Computed values

DFT (r2SCAN) predicts that Bi(Se) (next to 1 Ge and 1 Si) in SnGe2SiSe8 in P-4, #81 (substitution level 1/16) has a cell length a of 5.899 Å, a length of lattice vector c of 10.03 Å, a mean distance between the dopant and its 2 nearest neighbours of 2.713 Å and a per-atom volume change ΔV/V_0 of 0.733 %.
DFT (r2SCAN) gives the (11-20) surface of MgPbSSe in P-6m2 (3.9 Å film) a surface energy σ of 0.19 J m-2.
DFT (r2SCAN) predicts that the (11-20) surface plane of TlScGeCl6 in P312, #149 (t_film = 10.0 Å) has a surface energy σ of 0.17 J m-2.
r²SCAN+rVV10 predicts that Mn(Fe)⁰ in Ni2FeMn in P4/mmm, #123 (32-atom supercell) has a DOS near E_F (about ±0.4 eV) of 0.635 states/eV per atom, a spin polarisation near the Fermi level of 6.36 %, a total spin moment m_s of the cell of 0.155 Bohr magnetons and a largest local spin magnetic moment μ_spin of 3.660 Bohr magnetons.
DFT (r2SCAN) gives the (100) surface plane of Ga2PtZr2 in P4/mbm, #127 (t_film = 13.0 Å) a DOS near E_F (about ±0.2 eV) of 0.606 states/eV per atom.
DFT (r2SCAN) gives C substituting for N (site 2 of 7) in HfZr4Ti2N7 in R3m (14.3% C) a cell length a of 3.191 Å, a length of lattice vector c of 54.39 Å, a mean distance between the dopant and its 6 nearest neighbours of 2.279 Å and a per-atom volume change ΔV/V_0 of 1.295 %.
N12 gives Sb(Te) in BiAgTe2 in R-3m, #166 (substitution level 1/14) a DOS near E_F (about ±0.4 eV) of 0.305 states/eV per atom.
DFT (PBEsol) predicts that Ag(Pt) in CuPt2Y in P4/mmm, #123 (substitution level 1/16) (remark: doubtful) has a substitution energy of 1.67 eV.
DFT (r2SCAN) predicts that Zr2SeS in Pc, #7 has a mean bond length at the S site for 6-fold coordination of 2.687 Å and a mean bond length at the Se site for 6-fold coordination of 2.703 Å.
hybrid DFT (HSE06) predicts that a neutral Al-on-Y antisite (12-fold site) in Y3Co2Al9 in C2/m (28-atom cell) has a DOS near E_F (about ±0.4 eV) of 0.292 states/eV per atom.
N12 predicts that a (11-20)-cut slab of Y2CF2 (~7 Å thick, indexed on the ordered crystal's axes, outermost Y replaced by Lu) has a conduction band minimum below the vacuum level of 1.82 eV.
PBEsol+DMFT predicts that Al8Fe4Sc in I4/mmm, #139 has a largest persistent d-electron local moment in the paramagnet of 0.894 Bohr magnetons and a highest instantaneous on-site magnetic moment of the d electrons of 1.865 Bohr magnetons.
DFT (r2SCAN) gives the (100) surface plane of AuPdPtTi in I-4m2, #119 (t_film = 5.9 Å) an electron work function of 4.68 eV.
DFT (r2SCAN) predicts that V(C)⁰ (site 3 of 4) in ZrSi2C3 in Pmm2, #25 (48-atom supercell) has a mean radial shift ⟨Δr⟩ of the defect's first neighbours (negative if inward) of -0.137 Å and a max. displacement of host atoms of 0.377 Å.
DFT (PBEsol) gives Cl(Se) (site 1 of 3) in BiLa6Se5 in C2/m, #12 (substitution level 1/15) a DOS near E_F (about ±0.4 eV) of 0.590 states/eV per atom.
hybrid DFT (HSE06) predicts that the (110) surface of In2SbSe in P4/mmm (11.9 Å film) (remark: doubtful) has a DOS near E_F (about ±0.2 eV) of 0.269 states/eV per atom.